DFT results

DFT (LDA) predicts that the (11-20) In3P2Sb surface in #156 (4.3 Å slab) has a CBM depth below vacuum of 3.71 eV. HSE06@PBE gives the (0001) alpha-gallium oxide surface in #167 (6.7 Å slab) a CBM depth below vacuum of 3.63 eV. In experiments on Ga2O3 (C2/m), the electron affinity is 4 eV. DFT-PBE gives the (1 0 0) GeSiO4 surface in #113 (4.4 Å slab) a CBM depth below vacuum of 4.19 eV. PBE+D3(BJ) predicts that a two-dimensional structure of InS (indium monosulfide) in #194 (2-layer-thick film) has a CBM depth below vacuum of 4.74 eV. DFT-r2SCAN predicts that the (0 1 0) Mg2SnS3 surface in #71 (11.0 Å slab) has a CBM depth below vacuum of 2.43 eV. DFT-PBEsol gives the (001) surface of AgTaS3 in Pnma (18.4 Å film) a CBM depth below vacuum of 5.30 eV. DFT-PBEsol predicts that the (010) surface of KHS in P21/m (4.9 Å film) has a CBM depth below vacuum of 1.83 eV. DFT-PBEsol predicts that the (0001) surface plane of quartz (silica) in #154 (5.5 Å slab) has a CBM depth below vacuum of 4.77 eV. When SiO2 (phase not stated) is measured, the electron affinity is 0.9 eV.